Simulation summary

At the HSE06 (relaxed in HSE06) level, N on O's site in amorphous In-Ga oxide (In:Ga = 2:1) (mean over sites, Fermi level at the conduction band minimum, against ½N2 and ½O2) (remark: a learned potential made the glass; not checked against measurements, and a related check on crystals missed) shows a formation energy (charge +1) of 5.24 eV, a formation energy (charge 0) of 4.69 eV and a formation energy (charge -1) of 4.07 eV.